First-principles data

## boron nitride in F-43m, no. 216, point defect H_N, neutral, H relaxed off the site
hybrid DFT (HSE06) results
remark: from a small supercell, whose images affect the defect strongly; rough, as a distortion around the defect is nearly unstable
H–B stretching force constant for the nearest B among the neighbors of H and of its initial site: 30.5 eV/Å²
radial force constant for the 2nd to 4th shortest H–B contacts (counting B atoms neighbouring H or its unrelaxed site): 1.2 eV/Å²